Simulation summary

Cs2NaLaCl6 (cesium sodium lanthanum chloride) [No. 123] (at 8 GPa) was studied in DFT (LDA), where its calculated bandgap energy equals 3.68 eV.
Within DFT (LDA), LiSc [P4/nmm] (P4/nmm order with 17% unlike pairs) is found to have a calculated bandgap energy of 0.00 eV.
Within DFT-r2SCAN, CuPt-ordered InP0.5As0.5 [No. 160] is found to have a calculated bandgap energy of 0.53 eV.
ZnPbSeTe [No. 156] was studied in DFT-PBEsol, where its calculated bandgap energy equals 0.45 eV.